Computed values

Q: What does r2SCAN+rVV10 give for substitutional erbium at the Hf site in the 180° polarization domain wall lying on (010) in Pca2_1 Hf₀.₅Zr₀.₅O₂ (tetragonal distortion in antiphase across a Pbca-like boundary, polar layers not offset, cation planes alternating along the c axis, net charge -1, defect at nonpolar parent coordinates (0, 0, 0), 53 Å² of boundary per defect, boundary motion with O traversing the cation plane) (remark: not checked against measurements; uncorrected for its images' field, which can attract the wall)?
A: The activation energy for the domain wall to step through the defect (easier direction) is 0.822 eV, the barrier to the wall stepping through the defect in the less favorable direction is 0.861 eV, the Ea for domain-wall motion past the defect (overall, easy direction) is 0.822 eV and the overall barrier to wall passage through the defect, higher-barrier direction is 0.861 eV.

Task: estimate the ωB97M-V//ωB97X-D3(BJ) result for gaseous AlMe2(NEt2) (name: (diethylamido)dimethylaluminium) (remark: not checked against measurements; the ion is at best metastable).
Answer: EA_ad -0.33 eV and vertical detachment energy of the anion 0.35 eV

Task: estimate the PBEsol + dilute-defect thermodynamics with r2SCAN vibrations result for Si on Ca's site in CaSi (Cmcm) (remark: not checked against measurements).
Answer: log10 of the equilibrium defect concentration per lattice site at 400 °C in the stoichiometric crystal -12.8, log₁₀ of the thermal-equilibrium defect concentration per lattice site at 400 °C for an 0.2 at.% Ca excess -30.6 and log₁₀ of the thermal-equilibrium defect concentration per lattice site at 400 °C for an 0.2 at.% Si excess -2.7

Task: estimate the ωB97X-D3(BJ) result for gaseous FeOBr2⁻ (sextet, anion of: dibromooxoiron).
Answer: harmonic frequency ω_1 (of 6 modes, lowest first) 70 cm^-1, harmonic frequency ω_2 (of 6 modes, lowest first) 126 cm^-1, harmonic frequency ω_3 (of 6 modes, lowest first) 141 cm^-1, harmonic frequency ω_4 (of 6 modes, lowest first) 226 cm^-1, harmonic frequency ω_5 (of 6 modes, lowest first) 280 cm^-1 and harmonic frequency ω_6 (of 6 modes, lowest first) 875 cm^-1

Task: estimate the PBE0-D3(BJ) on r2SCAN+rVV10 geometries result for the reaction Si-N + NH3 → Si-NH2 + H-N of one molecule with one Si-N bond in glassy Hf₂Si₂O₅N₂ (a single 1.69 Å bond taken as typical, Si under attack has 2 Si–O and 2 Si–N bonds, leaving N bridges 3 Si with angles of 120° and 151° to the attacked bond) (remark: a learned potential made the glass).
Answer: calculated Eg (Γ point, unreacted cell without the molecule) 4.85 eV and calculated reactant-state energy gap of the cell at the Gamma point (molecule alongside) 4.86 eV

Q: What does r2SCAN ΔSCF on r2SCAN+rVV10 geometries give for a surface Hf atom (bonded to 6 O, and to O of the adsorbate; 3.8 Å below the adsorbate-free surface's top heavy atom) beside reacted MoO2Cl2 (split into ClMoO2 (on Hf and O) and Cl (on Hf)) on amorphous HfO₂ with 6.7 F atoms/nm² (adsorbed at a surface density of 0.84 × 10¹⁴ per cm²) (remark: its lab check passed, but had no case like this; one small patch, and a learned potential made the glass; the surface is metastable, as it has a lower form; its calibration, in a metal, may not carry over; other products may be lower; less sure for a transition metal in a compound)?
A: The Hf 4f7/2 XPS binding energy referred to the vacuum level of the surface before adsorption and calibrated to a single measured peak is 22.12 eV.

Task: estimate the transition-state theory on rev-vdW-DF2//r2SCAN+rVV10 result for aniline adsorbed on clean (110) surface of copper (surface cell area 1.08 nm², p = 10 Pa) (remark: this method missed its lab check on desorption).
Answer: log10 of the equilibrium fractional coverage of the molecular (non-dissociated) precursor state at 250 °C, ignoring its reactions -2.6

Q: What does PBEsol ΔSCF on HSE06 geometries give for an O atom (bonded to 1 H at 0.96 Å, 1 Ga at 1.85 Å and 1 Zn at 2.16 Å; bonded to the added H; 0.8 Å into the amorphous InGa3Zn2O8 from the interface) at interstitial H (charge +1; 0.7 Å into the amorphous InGa3Zn2O8 from the interface) in a stack of non-crystalline Al₂O₃ layer over a non-crystalline InGa₃Zn₂O₈ underlayer (remark: atoms' shifts narrowly missed their lab check; one small model of the interface; includes a wider rearrangement of the stack)?
A: The O 1s CLS vs. mean BE inside defect-free a-InGa₃Zn₂O₈ is 1.20 eV, the initial-state (IS) core-level shift ΔEIS of O 1s, with the mean binding energy inside the defect-free amorphous InGa₃Zn₂O₈ taken as zero is 0.33 eV and the core-hole relaxation contribution to the O 1s chemical shift vs. the defect-free a-InGa₃Zn₂O₈ interior average is 0.87 eV.

Q: What does HISS give for substitutional F on the O site in amorphous Ga-Zn-O (Ga:Zn = 1:5) (at an O site with original bond lengths of 1.88 and 1.90 Å (Zn–O) and 1.98 Å (Ga–O)) (remark: a learned potential made the glass; not checked against measurements; one site in one model)?
A: The (+/-) defect level below the bottom of the conduction band is -0.73 eV.

Q: What does ωB97M-V//PBE0-D3(BJ) give for the gas-phase reaction SiMe2(OMe)2 + H2O → SiMe2(OH)(OMe) + MeOH (remark: not checked against measurements; the barrier from the reactants' complex may be much higher)?
A: The apparent enthalpy barrier of the single step at 298 K, relative to infinitely separated reactants is 102.6 kJ mol⁻¹, the one-step Gibbs free energy barrier at 298 K and 1 bar relative to the separated reactants is 152 kJ mol⁻¹, the one-step Gibbs free energy barrier at 500 K and 1 bar relative to the separated reactants is 186 kJ mol⁻¹ and the one-step Gibbs free energy barrier at 700 K and 1 bar relative to the separated reactants is 218 kJ mol⁻¹.

Q: What does r2SCAN+rVV10//rev-vdW-DF2 give for the reaction Al(CH3)2BrCl* → Al(CH3)2Br* + Cl* on Al-terminated Al3Ti(110) (remark: this method puts whole depositions too far uphill; an adsorbate has partly split)?
A: The reaction energy relative to isolated adsorbed species, without coadsorbate interactions is 0.04 eV.

Task: estimate the B2GP-PLYP-D3(BJ)//ωB97X-D3(BJ) result for the gas-phase dissociative electron attachment e⁻ + NiCl2(SMe2) → NiCl(SMe2)⁻ + Cl (remark: not checked against measurements; the double hybrid and the other functionals disagree).
Answer: thermochemical threshold at 0 K 0.60 eV

Q: What does DD-RSH-CAM give for a nitrogen substitutional on tellurium (N_Te) in monoclinic As₂Te₃ (4i Wyckoff site, 3 As neighbours, mean distance 2.80 Å) (remark: this charge state isn't settled)?
A: The closest nitrogen–arsenic distance, charge state -1 is 1.90 angstrom and the displacement of N from the lattice site in charge state -1 is 1.08 angstrom.

Q: What does LAK ΔSCF on r2SCAN geometries give for an O atom (of a hydroxyl; neighbours Zn at 2.00 Å (which has 4 O), In at 2.16 Å (5 O), In at 2.60 Å (6 O); H at 0.977 Å; 0.98 Å from the defect) at interstitial H (charge +1; as a hydroxyl; nearest metals Zn at 2.3 Å, In at 2.5 Å, Zn at 2.8 Å, In at 2.9 Å and Zn at 3.1 Å) in amorphous InGaZnO₄ generated with a cooling rate of 270 K/ps (remark: a learned potential made the glass; without the cell's charged background, about 0.2 eV higher per unit of positive charge)?
A: The XPS chemical shift ΔEb of the O 1s level relative to its mean in the defect-free film is 1.70 eV.

Task: estimate the CCSD(T)//PBE0-D3(BJ) result for the gas-phase reaction AlH2(NHtBu) → AlH + tBuNH2 (remark: not checked against measurements).
Answer: ΔH_298K for the reaction 209.8 kJ mol⁻¹

Task: estimate the binary-encounter-Bethe (BEB) theory on Hartree-Fock orbitals with an ωB97M-V threshold result for gaseous BOCl2 (name: dichlorooxoboron) (remark: not checked against measurements; its ionization threshold is unsure).
Answer: 15 eV total electron ionisation (EI) cross-section 0.546 Å², 20 eV total electron ionisation (EI) cross-section 2.29 Å², 30 eV total electron ionisation (EI) cross-section 5.10 Å², 50 eV total electron ionisation (EI) cross-section 7.61 Å², 70 eV total electron ionisation (EI) cross-section 8.26 Å² and 100 eV total electron ionisation (EI) cross-section 8.17 Å²

Task: estimate the r2SCAN + Boltzmann transport with a constant relaxation time result for A15 Nb₃Si (Pm-3n, cubic) (r2SCAN lattice parameters and atomic positions) (remark: this method missed its lab check on Hall coefficients for a constant mean free path; the lattice has imaginary phonons at 295 K in one or more functionals).
Answer: ordinary Hall coefficient for ωcτ ≪ 1 at 295 K (RH < 0 for electrons) 1.04 ×10⁻¹⁰ m³/C

Q: What does PBE0-D3(BJ)//ωB97X-D3(BJ) give for the reactant adduct in the vapor-phase ligand-exchange step Rh(CH₂CHCH₂)₃ + AlH₃ → RhH(CH₂CHCH₂)₂ + AlH₂(CH₂CHCH₂) (total electron spin 0) (remark: not checked against measurements)?
A: The enthalpy change from the free reactants at 298 K is -65.6 kJ mol⁻¹.

Q: What does HSE06 give for interstitial O in Al7BN8 (Cm) (an ordered alloy) (remark: a lower state may be missing; this method missed its lab check)?
A: The lowest stable net charge is -2 e.

Task: estimate the r2SCAN+rVV10 result for monoclinic (P21/c) Hf0.5Zr0.5O2 with Ga on 6.25% of the cation sites and compensating vacancies on 1.56% of the O sites (clamped to the polar phase's (111) plane at +2% biaxial strain, in its own lowest orientation, one quasi-random Hf15Zr15Ga2O63 cell) (remark: not checked against measurements).
Answer: ⟨ε^S⟩, static relative permittivity 22.4, static permittivity normal to the film at fixed strain, with its long axis at about 55° to the film's normal, its twofold axis at about 55° to the film's normal and the normal within its obtuse angle 23.4, ε∞ (mean) 4.82, lowest eigenvalue of the clamped static dielectric tensor 19.8, intermediate principal value of the clamped static dielectric tensor 21.2 and highest principal static relative permittivity at constant strain 26.2

Task: estimate the PBEsol ΔSCF on r2SCAN+rVV10 geometries result for a C atom (in C3H6O2; bonded to 2 H and 2 C) of reacted EtCOOH (inserted into a surface Si-Si bond) on 2×1-reconstructed Si(100) slab with both atoms of every dimer singly H-terminated (adsorbed at a surface density of 0.85 × 10¹⁴ per cm²) (remark: not checked against measurements; other products may be lower).
Answer: core-level C 1s binding-energy shift (relative to C bonded to 2 H and 2 C in gaseous EtCOOH) -1.72 eV

Q: What does rev-vdW-DF2 give for the step in which adsorbed CH₃OH and adsorbed F react to give adsorbed CH₃O and adsorbed HF on W(110) (remark: not checked against measurements)?
A: The reaction energy relative to isolated adsorbed species, without coadsorbate interactions is 0.14 eV.

Q: What does LAK give for VCoB3 (Cmcm) (r2SCAN structure, axes c < a < b)?
A: The vF (Fermi-surface average) is 3.62 ×10⁵ m/s.

Task: estimate the PBEsol + Boltzmann transport with electron-phonon scattering result for ZrCu2Zn (Fm-3m) (remark: the same calculation in r2SCAN missed its lab check on Hall coefficients for a constant mean free path; the phonons aren't converged).
Answer: ordinary Hall coefficient for ωcτ ≪ 1 at 295 K (RH < 0 for electrons) 1.14 ×10⁻¹⁰ m³/C and phonon-limited Hall mobility μH at 295 K 5.6 cm²/Vs